Calculated properties

r2SCAN gives an O interstitial near the HfO₂/GaN(0001) interface (0.3 Å into the GaN from interface 1, the Ga face, (0001), of GaN against HfO2, bonded to 1 Ga + 1 N at charge 0, bonded to 1 Ga + 2 Hf at charge -2) (remark: one site in one model; a metastable level in HSE06; the defect moves or rebonds away from this site; its depth differs with its charge; the same calculation in HSE06 missed its lab check) an energy of the 0/-1 transition level relative to the valence-band edge of GaN of 0.98 eV and an energy of the -1/-2 transition level relative to the valence-band edge of GaN of 0.10 eV. PBE0-D3(BJ)/SMD//B3LYP-D4 gives the aqueous cleavage of the Ge-Ge bond of Ge(OGeH3)3-GeH3 (a cluster model of germanium under its native oxide) by F⁻ (3 further explicit waters, etchant at 1 mol/L, associative path) (remark: this method missed its lab check) a ΔG of the reactant complex vs. separated reactants (25 °C) of 33.0 kJ/mol, a ΔG‡(TS1) vs. separated reactants (Ge–F formation, 25 °C) of 50.0 kJ/mol, a Gibbs free energy at 25 °C of adduct intermediate Int1 referenced to the infinitely separated reactants of 43.6 kJ/mol, a relative Gibbs energy ΔG of INT2 (bond cleaved, incoming group bound to the central atom, 25 °C, separated reactants as zero) of 131.1 kJ/mol, a G_rel of intermediate 3 (bond cleaved, new substituent on the central atom, 25 °C, zero at isolated reactants) of 121.1 kJ/mol and a fourth transition-state free energy with respect to infinitely separated reactants (hydrogen transfer, 25 °C) of 125.6 kJ/mol. LAK with a full core hole on r²SCAN geometries gives an O atom (neighbours Ga at 1.93 Å (which has 4 O), Ga at 1.93 Å (4 O), Zn at 1.99 Å (4 O), Zn at 2.20 Å (4 O); 2.36 Å from the defect) at an O vacancy (charge +2; the missing O was bonded to 1 In, 2 Ga and 1 Zn; nearest metals In at 2.2 Å, Ga at 2.3 Å, Ga at 2.3 Å, Zn at 2.4 Å and Ga at 3.2 Å) in amorphous In-Ga-Zn-O (In:Ga:Zn = 1:2:1) (smeared by 1 eV, energy axis anchored to the peak position measured for ZnO) (remark: such values missed their lab check; a learned potential made the glass; includes a lasting rearrangement of the glass) an onset energy of the oxygen K-edge NEXAFS spectrum at the 0.25 Mb level of 533.16 eV, a centre of gravity of the oxygen K-edge X-ray absorption spectrum over 528–548 eV of 538.29 eV, an energy position of peak 1 of 2 in the O K-edge X-ray absorption near-edge structure of 535.1 eV and an O K-edge photoabsorption peak location (no. 2 of 2) of 546.5 eV. DD-PBE0 on HSE06 geometries predicts that C on N's site next to Ge on Al's site in wurtzite AlN [P63mc] (charge -1, spin 1/2, about Cs symmetry, nucleus: Al with 4 N at 1.88 to 1.90 Å, 5.23 Å from the atom with the most spin, mean of 2 alike) (remark: this charge is never the stable one) has an aluminum-27 nuclear quadrupole coupling eQV_zz/h of 1.94 MHz and a Voronoi spin population of the atom of 0.003 electrons. r²SCAN ΔSCF on r²SCAN+rVV10 geometries predicts that a C atom (in C2H7Si; bonded to 3 H and Si; one of 2 alike) of reacted SiHMe3 (split into C2H7Si (on N) and CH3 (on Ga)) on clean GaN(101̄0) (surface coverage 1.01 nm⁻²) (remark: its lab check passed, but had no case like this; other products may be lower) has a C 1s core ionization energy (relative to the vacuum level of the surface with no adsorbate, calibrated using one experimental peak) of 289.28 eV. HISS gives a Ga dangling bond (backed by two As and one O) with added F near the interface of Al2O3 on Ga-terminated GaAs(001) (interface 1 (cation-terminated upper (001) face of GaAs under Al₂O₃), 0.7 Å into GaAs) (remark: one site in one model; shallow levels aren't counted; a lower structure may be missing; the passivant also bonds to other atoms) a stable charge from the valence band maximum to the conduction band minimum of GaAs of 0.00 e. r²SCAN ΔSCF on r²SCAN+rVV10 geometries gives a surface O atom (bonded to H and Si, and to Zr of the adsorbate; 0.6 Å below the adsorbate-free surface's top heavy atom) beside the adsorbed product of the step O-H* + (O)2Zr(NMe2)2* → (O)3Zr(NMe2)* + HNMe2 (earlier: Zr(NMe2)4 binds at O-H and loses NMe2 as HNMe2, then the grafted group loses NMe2 as HNMe2 to another O-H) on amorphous SiO₂ with 4.1 OH groups/nm² (surface coverage 0.69 nm⁻²) (remark: its lab check passed, but had no case like this; one small patch, and a learned potential made the glass; the surface is metastable, as it has a lower form; the product may have lower forms) an O 1s core ionization energy (relative to the vacuum level of the surface with no adsorbate, calibrated using one experimental peak) of 539.21 eV, a ΔBE(O 1s) vs. the substrate peak of 1.00 eV, a ΔBE_initial(O 1s) vs. substrate peak of 0.77 eV and a ΔBE_final(O 1s) vs. substrate peak of 0.23 eV. LC-ωPBE-D3(BJ)/SMD//B3LYP-D4 with no outer waters and a literature proton hydration energy predicts that the aqueous equilibrium [Sc(C2O4)(H2O)5]⁺ ⇌ [Sc(C2O4)(OH)(H2O)4] + H⁺ (ligand, in any protonation state: oxalate) (remark: the same calculation in ωB97M-V/SMD missed its lab check; the method's mean absolute error on like measurements is 4.1 log units) has an ionisation constant pKa at 25 °C of 5.3. r²SCAN+rVV10 predicts that the band of the bend of CH bonded to two C (the lower in wavenumber of 2 such; 2 modes per cell) at the reacting site after the step Si-H* + Ir(acac)3 → Si-Ir(acac)2* + Hacac on H-terminated Si(100)-(2×1) (one H per dimer atom) (A_cell = 1.2 nm²) (remark: not checked against measurements; the product may have lower forms) has an infrared intensity per cell for polarization perpendicular to the surface of 20 km/mol. RPBE//rev-vdW-DF2 predicts that HCOOH* → CHOH* + O* on Mo(321) precovered with 10.8 F/nm² (lateral cell area: 1.11 nm²) (remark: the reactant is unbound in this method, so this means little) has an Ea from the adsorbed reactant of 0.57 eV. PBEsol on r²SCAN geometries gives cobalt diffusion via vacancies in TiSi₂ [Fddd, no. 70] (starting from an Co_Si–V_Si pair, whose minimum-energy arrangement puts Co on the Ti sublattice, with a < b < c) (remark: not checked against measurements; the host rearranges differently round the pair and the lone vacancy) a vacancy–solute binding energy, positive for attraction of 0.93 eV. rev-vdW-DF2//r²SCAN+rVV10 gives the reaction Fe* + 3 F* + 2 HCl(g) → Fe vacancy + FeFCl2(g) + 2 HF(g) at a top Fe atom (originally bonded to 5 F) on FeF₃(011̄2), fivefold site (A = 1.33 nm² per surface cell) (remark: r2SCAN+rVV10 missed its lab check on which materials etch) a ΔE_rxn per atom removed (overall reaction) of 3.20 eV.